crystal & symmetry & case & method & remark & result \\
\hline
Fe8ZrMg3 & R3m, rhombohedral & - & r2SCAN + spin-orbit coupling & - & orbital magnetic moment of zirconium with spins along c -0.025 μB; local orbital moment on Zr for spin quantisation along the a axis -0.026 μB \\
ScBiS3 & P21/m, monoclinic & - & HSE06 + spin-orbit coupling & - & intrinsic thermopower along the most conductive direction at 600 K 180 μV/K; S (undoped, second-best conducting axis, 600 K) -378 μV/K; intrinsic thermopower along the third most conductive direction at 600 K 1167 μV/K \\
WSi2N4 on BiTeCl & - & - & HSE06 with a spin-orbit shift & unreliable, as it has next to no gap & computed band gap of the bottom layer 1.337 eV; computed band gap of the top layer 2.730 eV \\
AuSb2As & R-3m, rhombohedral & - & r²SCAN & - & zz component of the Au electric-field-gradient tensor in its principal axis system -3.87 ×10²¹ V/m²; Au quadrupolar asymmetry parameter η_Q 0.00; magnitude of the Au quadrupole coupling constant 51.2 MHz; position of the highest-frequency peak in the gold NQR spectrum 25.6 MHz \\
IrPtAl2 & P4/mmm & 193Ir Mössbauer spectrum & r²SCAN & - & quadrupole splitting (QS) at the Ir site -1.06 mm/s; zz component of the Ir electric-field-gradient tensor in its principal axis system -6.89 ×10²¹ V/m²; Ir quadrupolar asymmetry parameter η_Q 0.00 \\
RuGaO4 & P21/c, monoclinic & - & r2SCAN + spin-orbit coupling & - & MAE 0.26 meV per magnetic atom \\
V2Ca2O7 & C2/m, monoclinic & O monovacancy (v_O), 2c position, (x, y, z) = (0, 0, 0.5) & DD-RSH-CAM & further charges may be stable & (2+/+) charge transition level below the CBM 2.52 eV; (+/0) charge transition level below the CBM 0.22 eV \\
Ti2O9P2 & P-1, triclinic & calculated at 300 K & r²SCAN & - & 50% thermal conductivity accumulation frequency 57 cm⁻¹; 90% thermal conductivity accumulation frequency 243 cm⁻¹ \\
CdC7H2O6·3H2O & P1 & holes & HSE06 + spin-orbit coupling & - & 900 K Seebeck coefficient when doped to 1e+18 carriers per cubic centimeter 812 μV/K; 900 K Seebeck coefficient when doped to 1e+19 carriers per cubic centimeter 613 μV/K; 900 K Seebeck coefficient when doped to 1e+20 carriers per cubic centimeter 415 μV/K; 900 K Seebeck coefficient when doped to 1e+21 carriers per cubic centimeter 220 μV/K \\
NaNiS2O8 & P-3, trigonal & - & r2SCAN+U shifted to the HSE06 gap & - & linear absorption coefficient (direct transitions, 589 nm) 31 per μm \\
Ni(111) coating on orthorhombic perovskite-type LaScO3(010) & - & - & r2SCAN+rVV10 with HSE06 band edges & - & Schottky barrier to the conduction band 3.09 eV \\
CaNi3C4O12 & R32, rhombohedral & calculated at 600 K & r2SCAN+U & - & 50% thermal conductivity accumulation frequency 108 cm⁻¹ \\
In2O3(100) covered by MgTe2(100) & - & - & r2SCAN+rVV10 & - & interfacial work of separation 1.12 J/m2; dipole potential step across the interface -0.41 eV \\
Au2ZnF12 & C2/c, monoclinic & 197Au Mössbauer parameters & r²SCAN & - & quadrupole splitting (QS) at the Au site -0.31 mm/s; zz component of the Au electric-field-gradient tensor in its principal axis system -2.90 ×10²¹ V/m²; Au quadrupolar asymmetry parameter η_Q 0.31 \\
Pt2Fe & Immm, orthorhombic & - & r2SCAN + spin-orbit coupling & - & orbital magnetic moment of iron with spins along c 0.096 μB; orbital magnetic moment of platinum with spins along c 0.069 μB; Fe orbital magnetic moment (spin quantization axis along b) 0.066 μB; Pt orbital magnetic moment (spin quantization axis along b) 0.056 μB \\
NiHg2Tl2Cl8 & C2/m, monoclinic & - & r2SCAN+U+rVV10 & - & net spin moment 0.00 μ_B/atom \\
NiFeTa & Imma, orthorhombic & - & r2SCAN + spin-orbit coupling & - & m_L(Ta) with the spin axis along [0 1 0.15] -0.008 μB; m_L(Fe) with the spin axis along [0 1 0.15] 0.052 μB; m_L(Ni) with the spin axis along [0 1 0.15] 0.034 μB; m_L(Ta) with the spin axis along [0 −0.31 1] 0.001 μB; m_L(Fe) with the spin axis along [0 −0.31 1] 0.066 μB; m_L(Ni) with the spin axis along [0 −0.31 1] 0.035 μB \\
SnAu2MgSr & I-4m2, tetragonal & 197Au Mössbauer parameters & r²SCAN & - & quadrupole splitting (QS) at the Au site 2.40 mm/s; zz component of the Au electric-field-gradient tensor in its principal axis system 22.4 ×10²¹ V/m²; Au quadrupolar asymmetry parameter η_Q 0.25 \\
BaCoxMg1−xF4 (x = 0.25) & Cmc21, orthorhombic & disordered solid solution & r2SCAN+U & - & net spin moment m_s 0.00 μ_B/atom \\
La3Co7Pt2 & R-3m & - & r²SCAN & - & zz component of the Pt electric-field-gradient tensor in its principal axis system -18.7 ×10²¹ V/m²; Pt quadrupolar asymmetry parameter η_Q 0.00 \\
VRb2I4Cl2 & C2/m, monoclinic & - & r2SCAN+U+rVV10 shifted to the HSE06 gap & - & linear absorption coefficient (direct transitions, 589 nm) 11 per μm \\
M-type LuTaO4 & C2/c & holes & HSE06 + spin-orbit coupling & - & 300 K Seebeck coefficient when doped to 1e+18 carriers per cubic centimeter 622 μV/K; 300 K Seebeck coefficient when doped to 1e+19 carriers per cubic centimeter 425 μV/K; 300 K Seebeck coefficient when doped to 1e+20 carriers per cubic centimeter 234 μV/K; 300 K Seebeck coefficient when doped to 1e+21 carriers per cubic centimeter 87 μV/K \\
NbI3 & C2/c, monoclinic & - & r2SCAN+rVV10 & - & conduction-band effective mass along b 5.6 m0; electron effective mass along the c axis 8.0 m0; m_e*[100] 40 m0 \\
NbNiIrAl & I-4m2 & - & r2SCAN + spin-orbit coupling & - & orbital magnetic moment of niobium with spins along c 0.009 μB; orbital magnetic moment of nickel with spins along c 0.034 μB; orbital magnetic moment of iridium with spins along c 0.026 μB; orbital moment μ_L of Nb with magnetisation parallel to [110] -0.006 μB; orbital moment μ_L of Ni with magnetisation parallel to [110] 0.025 μB; orbital moment μ_L of Ir with magnetisation parallel to [110] 0.003 μB \\
a-Mo-Ta-B (36 at.% Ta and 12 at.% B, balance Mo) & - & - & r²SCAN & a learned potential made the glass & Young's modulus E 150.408 GPa \\
barytocalcite BaCaC2O6 & - & calculated at 300 K & r²SCAN & - & κ_L along a 1.5 W/mK; LTC along the b-axis 1.8 W/mK; κ_lat (c axis) 1.2 W/mK \\
Rb3NaCd2F9 & P-3m1 & - & r²SCAN & - & Curie temp. 89 K; spin stiffness D 470 meV Å²; exchange stiffness A 0.75 pJ/m \\
Bi2Sb2Te3Se3 & R3m, rhombohedral & - & r2SCAN + spin-orbit coupling & The undoped crystal's own electrons and holes change the coefficient by 10 μV/K or more up to 10¹⁹ per cm³ at 300 K, up to 10²⁰ at 600 K and up to 10²⁰ at 900 K, and the second set's often at heavier doping and lower temperature too. Those values hang on the gap, and on giving electrons and holes the same relaxation time. r2SCAN usually makes a gap too narrow. HSE06 gives these bands a gap of 0.06 eV & intrinsic Seebeck coefficient along the a axis at 300 K 6 μV/K; intrinsic Seebeck coefficient along the a axis at 600 K 20 μV/K; intrinsic Seebeck coefficient along the a axis at 900 K 4 μV/K; Seebeck coefficient S_c of the undoped material at 300 K 195 μV/K; Seebeck coefficient S_c of the undoped material at 600 K 237 μV/K; Seebeck coefficient S_c of the undoped material at 900 K 229 μV/K \\
Al2Mn2YC & P4/mmm, tetragonal & - & r2SCAN + spin-orbit coupling & - & orbital magnetic moment of manganese with spins along c 0.010 μB; orbital magnetic moment of aluminum with spins along c -0.002 μB; local orbital moment on Mn for spin quantisation along the a axis 0.011 μB; local orbital moment on Al for spin quantisation along the a axis -0.001 μB \\
AuAg4Mg & C2/m, monoclinic & 197Au Mössbauer parameters & r²SCAN & - & quadrupole splitting (QS) at the Au site 0.74 mm/s; zz component of the Au electric-field-gradient tensor in its principal axis system 6.97 ×10²¹ V/m²; Au quadrupolar asymmetry parameter η_Q 0.10 \\
PdNi2CoN & P4/mmm, tetragonal & - & r2SCAN + spin-orbit coupling & - & magneto-crystalline anisotropy energy density K_MCA -1.37 MJ/m³; MAE -0.15 meV per magnetic atom \\
IrNi2CoLa8 & P2/m, monoclinic & 193Ir Mössbauer parameters & r²SCAN & - & quadrupole splitting (QS) at the Ir site 4.18 mm/s; zz component of the Ir electric-field-gradient tensor in its principal axis system 25.1 ×10²¹ V/m²; Ir quadrupolar asymmetry parameter η_Q 0.71 \\